Within r²SCAN+U, CaMnGe2O6 [C2/c] is found to have a density of 4.49 g/cm3 and a formation energy ΔE_cp relative to the most competing phases of -15 meV per atom.
Within DFT-PBE, CdCaGe [P6₃mc] is found to have a formation enthalpy of -0.48 eV/atom.